DFT results

With optB86b-vdW, we obtain for a 0°-aligned InSe bilayer with one layer shifting laterally from AbbA BccB to AbbA CaaC registry (strain: -4% biaxial, stacking order: bottom → top, anions: uppercase) (remark: not checked against measurements) a lattice constant set equal to that of the correspondingly strained monolayer of 3.861 Å, a change in the electrostatic potential offset (upper vacuum plateau minus lower) of 31.5 mV, a switchable P_2D (half the absolute change in vertical dipole per area) of 0.140 pC/m, a second-order 2D elastic constant C11 of a single sheet of 67.5 N/m and a second-order 2D elastic constant C12 of a single sheet of 23.2 N/m.